DFT results

formula	space group	theory	remark	hole mass (harmonic mean over directions) [m_e]
ordered Ca0.5Sr0.5ZrO3	P4/mmm, tetragonal	DFT-r2SCAN	doubtful	1.285
ordered Sc0.8Ga0.2N	R3m, rhombohedral	DFT-PBEsol	-	2.181